formula	symmetry	case	theory	V/N [Å³/atom]
RbKCa2P2	P4mm	-	GGA-PBEsol	31
LuScTi4Co6	I4/mmm	at 2.5 GPa	MACE-MPA-0 (machine-learned potential)	14
CSi11	Pmm2	-	PET-OMAD-S (machine-learned potential)	18
CdZnSeTe	I212121	at 8 GPa	r²SCAN	25
CuAgZn2	Fm-3m	-	HSE	15
Sr2Ru4Ge2AsP	Amm2	-2% biaxial strain in the (100) plane	HSEsol+SOC	17
Ag3SO4F	P-43m	-	HSE	14
MgHg2Te3	P3m1	-	GGA-PBEsol	34